First-principles data

Task: estimate the r2SCAN result for TiHfN2 (space group #141).
Answer: upper limit of the phonon spectrum 630 1/cm, ⟨ωph⟩ 347 1/cm, Debye temperature from the mean phonon frequency 665 K, widest phononic band gap 176 1/cm, ZPVE 64.5 meV/atom and constant-volume specific heat (Cv, 298 K) 0.303 J/g·K

Task: estimate the r²SCAN+rVV10 result for ThTe2I2 (space group #12).
Answer: upper limit of the phonon spectrum 208 1/cm, highest Γ-point LO phonon wavenumber 206 1/cm, ⟨ωph⟩ 90 1/cm, Debye temperature from the mean phonon frequency 173 K, widest phononic band gap 40 1/cm and ZPVE 16.7 meV/atom

Task: estimate the r2SCAN result for HfNi2Sb (space group #194).
Answer: upper limit of the phonon spectrum 245 1/cm, ⟨ωph⟩ 149 1/cm, Debye temperature from the mean phonon frequency 286 K, widest phononic band gap 12 1/cm, ZPVE 27.7 meV/atom and constant-volume specific heat (Cv, 298 K) 0.228 J/g·K

Task: estimate the r²SCAN+rVV10 result for NbN2F5 (space group #44).
Answer: upper limit of the phonon spectrum 2417 1/cm, ⟨ωph⟩ 348 1/cm, Debye temperature from the mean phonon frequency 668 K, widest phononic band gap 1664 1/cm, ZPVE 64.8 meV/atom and constant-volume specific heat (Cv, 298 K) 0.745 J/g·K

Task: estimate the r2SCAN result for IrPTe (space group P213).
Answer: upper limit of the phonon spectrum 397 1/cm, highest Γ-point LO phonon wavenumber 390 1/cm, ⟨ωph⟩ 224 1/cm, Debye temperature from the mean phonon frequency 430 K, widest phononic band gap 115 1/cm and ZPVE 41.7 meV/atom

Q: What does r²SCAN+rVV10 give for AlBiSeCl4 (space group #82)?
A: The upper limit of the phonon spectrum is 531 1/cm and the highest Γ-point LO phonon wavenumber is 531 1/cm.

Q: What does r2SCAN give for Zn2Si2AsP3 (space group #5)?
A: The upper limit of the phonon spectrum is 505 1/cm, the highest Γ-point LO phonon wavenumber is 505 1/cm, the ⟨ωph⟩ is 270 1/cm, the Debye temperature from the mean phonon frequency is 517 K, the widest phononic band gap is 58 1/cm and the ZPVE is 50.1 meV/atom.

Task: estimate the r²SCAN+rVV10 result for CsGa3S5 (space group P21/c).
Answer: upper limit of the phonon spectrum 428 1/cm, ⟨ωph⟩ 207 1/cm, Debye temperature from the mean phonon frequency 398 K, widest phononic band gap 33 1/cm, ZPVE 38.6 meV/atom and constant-volume specific heat (Cv, 298 K) 0.402 J/g·K

Q: What does r2SCAN give for CrP2O8 (space group #15) (remark: may be too low, without LO-TO splitting)?
A: The upper limit of the phonon spectrum is 1166 1/cm.

Q: What does r2SCAN give for Ga3Ca3SbSi2O14 (space group #150)?
A: The upper limit of the phonon spectrum is 1039 1/cm, the highest Γ-point LO phonon wavenumber is 1037 1/cm, the ⟨ωph⟩ is 412 1/cm, the Debye temperature from the mean phonon frequency is 790 K, the widest phononic band gap is 93 1/cm and the ZPVE is 76.6 meV/atom.

Task: estimate the r²SCAN+U result for 1:2 ordered perovskite barium cobalt tantalate.
Answer: upper limit of the phonon spectrum 823 1/cm, ⟨ωph⟩ 300 1/cm, Debye temperature from the mean phonon frequency 576 K, widest phononic band gap 52 1/cm, ZPVE 55.8 meV/atom and constant-volume specific heat (Cv, 298 K) 0.313 J/g·K

Task: estimate the r2SCAN result for GdLiSe2 (space group #166).
Answer: upper limit of the phonon spectrum 308 1/cm, ⟨ωph⟩ 135 1/cm, Debye temperature from the mean phonon frequency 259 K, widest phononic band gap 0 1/cm, ZPVE 25.1 meV/atom and constant-volume specific heat (Cv, 298 K) 0.298 J/g·K